[PET-MAD-S 1.6 (machine-learned potential)] Li2ZnGe(110) surface (F-43m), t_film = 8.6 Å: surface energy = 0.73 J/m2
[DFT (PBE)] ZrTiN2(110) surface (P4/mmm), t_film = 6.7 Å: surface energy = 1.22 J/m2
[DFT (PBEsol)] YHg(110) surface (Pm-3m), t_film = 10.4 Å: surface energy = 1.04 J/m2
[PET-OMat-S (machine-learned potential)] CdZn4Se5 (R3m), (11-20) surface, 8.1 Å film: surface energy = 0.26 J/m2